{"formula": "tetragonal Sc-Ir-Ru-Tl compound Sc3IrRuTl", "sg": "I4/mmm", "xc": "SG4", "DOS near EF (about ±0.4 eV) [states/eV per atom]": 0.370, "mixing enthalpy with respect to P4/mmm Sc3Ru2Tl and P4/mmm Sc3Ir2Tl [meV/atom]": -23.35}
{"formula": "tetragonal Ag1 Au2 S4 Ti1 Tl1", "sg": "P-42m", "xc": "vdW-DF-cx", "formation energy [eV per atom]": -0.48}
{"formula": "trigonal sodium scandium cadmium fluoride NaScCdF6", "sg": "P3", "xc": "SevenNet-l3i5 (machine-learned potential)", "min. optical phonon freq. at Γ (imag. as negative) [cm^-1]": 46.52}
{"formula": "tetragonal calcium titanium nitride CaTiN2", "sg": "P4/nmm", "xc": "DFT (PBEsol)", "remark": "doubtful: two programs disagree under PBEsol", "direction-averaged optical dielectric constant": 10.46, "n∞ (orientational average)": 3.235}
{"formula": "MgTi5", "sg": "P-6m2", "xc": "r2SCAN+D3(BJ)-ATM", "average volume per atom [Å3/atom]": 17.7}
{"formula": "Zr3SSeTe4", "sg": "P3m1", "case": "+1% biaxial strain in the (0001) plane", "xc": "rVV10", "average volume per atom [Å3/atom]": 29.5}
{"formula": "orthorhombic Ag1 C1 N1 Te1", "sg": "Pnnm", "xc": "DFT (PBEsol)", "formation energy [eV per atom]": 0.43}
{"formula": "tetragonal ordered Cd0.2Zn0.8Te0.8S0.2", "sg": "I-4", "xc": "Stillinger-Weber (force field)", "elastic stiffness c44 [GPa]": 31.17, "ν_VRH": 0.325, "longitudinal sound velocity vl (polycrystalline) [km/s]": 4.338, "polycrystalline shear wave velocity [km/s]": 2.209, "Debye characteristic temperature from elastic data [K]": 244.1}